DFT results

Li4 O10 Si2 Ti1 Zr1 (space group P4mm, #99), (001) plane strained biaxially by +2.4%, remaining dimensions unchanged / LAK / direction-averaged hole mass m_h (harmonic mean): 1.636 mₑ / strain-induced change in total energy: 10.98 meV per atom / mean in-plane stress σ_∥ (positive = tensile): 7.138 GPa
Cd1 F6 Li2 Zn1 (space group R3, #146), -1.5% biaxial strain parallel to (11-20) / PBE (remark: doubtful) / direction-averaged hole mass m_h (harmonic mean): 4.198 mₑ
GeSi5N8 (space group Pm), +1.5% biaxial strain in the (001) plane / GFN1-xTB (tight binding) / direction-averaged hole mass m_h (harmonic mean): 1.834 mₑ / strain-induced change in total energy: 5.168 meV per atom / mean in-plane stress σ_∥ (positive = tensile): 4.687 GPa
Al2 B1 Ga2 P5 (space group R3m, #160), -3% axial strain in the [11-20] direction / r2SCAN / direction-averaged hole mass m_h (harmonic mean): 0.299 mₑ
CdGeO3 (space group R-3c) / WC / direction-averaged hole mass m_h (harmonic mean): 1.938 mₑ
BaSrHf2O6 (space group P4/mmm), -1% biaxial strain in the (001) plane / PBE (remark: doubtful) / direction-averaged hole mass m_h (harmonic mean): 1.259 mₑ
BaSrTi2O6 (space group Amm2), at 4 GPa / r2SCAN (remark: doubtful) / direction-averaged hole mass m_h (harmonic mean): 1.179 mₑ
O6 Sc2 Sr1 Ti1 (space group P4/mmm, #123) / PBEsol (remark: doubtful: the gap is so narrow that the bands may be inverted) / direction-averaged hole mass m_h (harmonic mean): 0.707 mₑ
Al1 As2 B1 (space group I212121, #24) / PBEsol / direction-averaged hole mass m_h (harmonic mean): 0.293 mₑ
O9 Pb3 Ti2 Zr1 (space group Pm, #6), [100], [010] shear strain component = +4.5% / PBEsol (remark: doubtful) / direction-averaged hole mass m_h (harmonic mean): 0.521 mₑ
Ga3 In1 O6 (space group Cm, #8), +1.2% biaxial strain parallel to (100) / PBE (remark: doubtful) / direction-averaged hole mass m_h (harmonic mean): 0.611 mₑ
thallium(I) hexafluoroarsenate (TlAsF6) (space group R-3, #148) / PBEsol / direction-averaged hole mass m_h (harmonic mean): 2.685 mₑ
Tl2TeI6 (space group Fm-3m) / LDA (remark: doubtful) / direction-averaged hole mass m_h (harmonic mean): 0.642 mₑ
beta-zinc pyrovanadate (space group C2/m, #12) / PBEsol (remark: doubtful) / direction-averaged hole mass m_h (harmonic mean): 2.392 mₑ
O6 Pb2 Sn1 Zr1 (space group Amm2, #38) / PBE / direction-averaged hole mass m_h (harmonic mean): 0.613 mₑ
Al2 Ga1 N4 Sc1 (space group Pm, #6), +3% biaxial strain parallel to (010) / r2SCAN (remark: doubtful) / direction-averaged hole mass m_h (harmonic mean): 1.312 mₑ